Calculated properties

formula & space group & case & theory & remark & formation energy [eV] \\
\hline
SrAu6Ga4 & P-6m2 & neutral Ga vacancy (8-fold site), 33-atom cell, from the pure elements & PET-OMat-S (machine-learned potential) & - & 0.9 \\
Ti3GaCN & P-3m1 & neutral Ti vacancy (next to 3 N), 48-atom cell, from the pure elements & hybrid DFT (HSE06) & doubtful: it includes the strain energy of another functional's geometry & 3.0 \\